Simulation summary

transition-state theory on optB88-vdW//r²SCAN+rVV10 predicts that Mo(CO)6 adsorbed on a full inhibitor layer of HCOOH (bound by HCOOH + OH* → CHO2* + H2O; 4.1 per nm²) on a-SiO2 (4.1 OH/nm²) (in-plane cell area 1.45 nm², pressure of the gas 10 Pa) (remark: not checked against measurements; one patch of a glass that a learned potential made; the slab has a lower form; with estimated vibrations) has a log10 of the equilibrium fractional coverage by the intact molecule at 250 °C, ignoring reactions of -6.7.